First-principles data

Task: estimate the PBEsol+DMFT result for tetragonal FeCoPt4Ni4 (P4mm, No. 99).
Answer: max. long-lived d moment (PM state) 2.581 Bohr magnetons and maximum short-time (τ = 0) d-shell moment 2.799 Bohr magnetons

Q: What does GFN1-xTB (tight binding) give for orthorhombic GeSi5 (C222, No. 21) (remark: doubtful: the gap is so narrow that the bands may be inverted)?
A: The electron effective mass m* is 0.34 m_0.

Task: estimate the r²SCAN result for triclinic ordered BeSn0.5Si0.5P0.5As1.5 (P1, No. 1).
Answer: enthalpy of formation -0.28 eV atom⁻¹

Task: estimate the r2SCAN-L result for HfPd4Al3 (R-3m).
Answer: enthalpy of formation -0.75 eV atom⁻¹

Task: estimate the HSE result for tetragonal CuFePb (P4/nmm, No. 129) (remark: doubtful: it includes the strain energy of another functional's geometry).
Answer: enthalpy of formation 0.24 eV atom⁻¹

Task: estimate the AM05 result for orthorhombic TiNi2 (Immm, No. 71) (remark: doubtful: it relaxed to a cell whose proportions differ from the given one's by over 8%).
Answer: volume per atom 11.9 Å³/atom

Task: estimate the r2SCAN+D3(BJ) result for hexagonal ordered GaSe0.75S0.25 (P63mc, No. 186).
Answer: calculated band gap 1.55 eV

Q: What does r2SCAN+rVV10 give for Mo3Ir2Cu3 (R32)?
A: The near-Fermi-level density of states (DOS, window half-width ≈ 0.2 eV) is 0.678 states/eV per atom.

Q: What does r²SCAN give for hexagonal Cr4AlN3 (P63/mmc, No. 194)?
A: The crystal density is 5.475 g/cm^3, the mean distance to the closest neighbouring atom is 2.116 Å, the length of lattice vector a is 2.922 Å, the unit-cell parameter c is 22.73 Å and the average distance from the Cr site to its first coordination shell is 2.065 Å.

Task: estimate the rVV10 result for trigonal VWS3Se (P3m1, No. 156).
Answer: K_0 54 GPa

Q: What does MACE-MPA-0 (machine-learned potential) give for cubic Ca6HfS8 (Fm-3m, No. 225)?
A: The shear modulus (VRH average) is 32.95 GPa, the Young's modulus E in the Hill approximation is 81.25 GPa, the C11 is 105.2 GPa, the C12 is 23.42 GPa, the C44 is 28.52 GPa and the Poisson's ratio (Voigt–Reuss–Hill average) is 0.233.

Q: What does LDA give for trigonal ordered MgS0.5Se0.25Te0.25 (P3m1, No. 156)?
A: The enthalpy of formation is -1.25 eV atom⁻¹.

Q: What does rev-vdW-DF2 give for trigonal Hf4TaSe8Te2 (P3m1, No. 156)?
A: The calculated band gap is 0.00 eV.

Task: estimate the GGA-PBEsol result for InAl7As7P (Cm) (+3% biaxial strain in the (100) plane).
Answer: reciprocal of the direction-averaged inverse hole effective mass 0.207 m_0, energy difference ΔE with respect to the unstrained lattice 18.95 meV per atom and ⟨σ_∥⟩ (tension positive) 4.214 GPa

Task: estimate the BLYP result for rhombohedral In5CuSe6S2 (R3m, No. 160).
Answer: near-Fermi-level density of states (DOS, window half-width ≈ 0.4 eV) 0.277 states/eV per atom

Q: What does HSE06+D3(BJ) give for triclinic C14H18Br2N2Pd (P-1, No. 2) (2 GPa)?
A: The calculated band gap is 3.73 eV.